Computed values

crystal	space group	case	theory	VBM depth below vacuum [eV]
K3AuO	Pm-3m	(210) surface, ending in half a plane of KAu over K2O, from the bulk band edges	HSE06	3.14
La3Gd5O12 (lanthanum gadolinium oxide)	I212121, orthorhombic	(1 0 1) surface, top layer O, then GdO, La2O2, GdO, O and LaO2, from the bulk band edges	HSE06	5.32
ScNbCo2Bi2	Pmn21	(001) surface, ending in half a plane of Co over ScBi, from the bulk band edges	r²SCAN	3.96
BaIr2Si9 (barium iridium silicide)	C2/c, monoclinic	(0 1 0) surface, top layer a half layer of Si, then Ba, from the bulk band edges	r²SCAN	4.78